Crystal	Case	Method	Remark	Result
unmodified nickel (111)	ordered monolayer of the carboxylic acid C7HF5O2 (R-COOH → RCOO* + ½ H2, R = pentafluorophenyl), 1-molecule cell, 2.75 molecules/nm²	optB88-vdW on rev-vdW-DF2 geometries	this kind of calculation missed its lab check; such changes were mostly too negative; noisy by about 0.05 eV	change in work function on coating 0.22 eV
unmodified iridium (111)	ordered monolayer of the alcohol C12H26O (R-OH → RO* + ½ H2, R = dodecyl), 1-molecule cell, 3.93 molecules/nm²	r2SCAN+rVV10 on rev-vdW-DF2 geometries	this kind of calculation missed its lab check; such changes were mostly too negative	change in work function on coating -1.25 eV
α-SiO2(0001) (quartz) bearing 9.7 geminal Si-OH groups per nm²	ordered monolayer of the silanetriol C11H27NO3Si (O-H* + R-Si(OH)3 → O-Si(OH)2R* + H2O, R = 11-aminoundecyl), 2-molecule cell, 3.25 molecules/nm²	rev-vdW-DF2	this kind of calculation missed its lab check; such changes were mostly too negative; the silanes aren't cross-linked	change in work function on coating (the step in the vacuum level, with no band bending) 0.35 eV
unmodified tantalum (110)	ordered monolayer of the sulfonic acid C12H26O3S (R-SO3H → RSO3* + ½ H2, R = dodecyl), 2-molecule cell, 5.21 molecules/nm²	r2SCAN+rVV10 on rev-vdW-DF2 geometries	this kind of calculation missed its lab check; such changes were mostly too negative; its size may be too small, as electrons may leak into the layer	change in work function on coating -3.35 eV